DFT results

one CO2 molecule on free-standing monolayer h-BN with a triangular nine-atom hole (six B and three N) whose 9 rim atoms each carry one H, transition-state structure for through-plane transport
functional: HSE06-D3(BJ) on r2SCAN+rVV10 geometries
calculated gap between the highest occupied and lowest unoccupied states at Γ for a sheet supercell of 96 atoms: 5.26 eV